DFT results

| Crystal | Symmetry | System | Functional | Volume per atom [Å³ per atom] |
|---|---|---|---|---|
| orthorhombic BAl₆P₂As₅ | Imm2 | +0.5% biaxial strain in the (001) plane | GFN1-xTB (tight binding) | 20.3 |